DFT results

According to r2SCAN+rVV10, Pr (0001) with a TaC (100) overlayer has a work of separation of 2.64 J/m², a shortest distance across of 2.57 Å and a contact potential of 0.31 eV. At the r2SCAN+rVV10 with HSE06 band edges level, the As (0001)/AlGaAs2 (100) [zincblende (110)] contact (remark: this method failed a lab check: a barrier's change between two metals on one substrate) shows an electron barrier of 0.75 eV and a hole barrier of 1.00 eV. At the r2SCAN+rVV10 level, the Nb (110)/Y2SiO5 (−111) interface (remark: this method failed its lab check) shows a work of separation of 1.54 J/m², a work of adhesion (at most twice the metal's surface energy) of 1.54 J/m² and a contact angle of 112 degrees. According to r2SCAN+rVV10, BeS (110) with a NdMg2 (110) overlayer (remark: this method failed a lab check: work of separation) has a work of separation of 1.07 J/m². According to r2SCAN+rVV10, P-4m2 AlInAs2(001) [zincblende (100)] on F-43m InP(100), fit 2 (remark: not checked against measurements) has a valence offset (film less substrate) of 0.18 eV and a conduction offset (film less substrate) of 0.26 eV. At the HSE06+SOC level, the Ge/AlP0.3125As0.6875 interface on ZnSe(110) shows a hole barrier from the first layer into the second of 1.363 eV, a calculated first layer's gap of 0.713 eV and a calculated second layer's gap of 1.985 eV. At the r2SCAN+rVV10 level, Ir (111) with a BaAg2 (011) overlayer shows a work of separation of 2.41 J/m², a shortest distance across of 2.71 Å and a contact potential of -3.28 eV. According to dielectric-dependent PBE0, an a-Al0.7Ti0.3O1.65 gate dielectric on AlGaAs2 (remark: a learned potential made the glass; this method failed its lab check) has a calculated insulator gap of 6.061 eV.